reaction C2H2* → 2 CH* on Al/Cu-terminated θ-CuAl2(101) / rev-vdW-DF2 (remark: the saddle has no imaginary mode on a rigid slab) / breaking C–C bond length in the transition state 2.29 angstrom / net charge on the adsorbate at the saddle point (Bader partitioning) -2.68 e / ZPE(TS) − ZPE(reactant state) -0.11 eV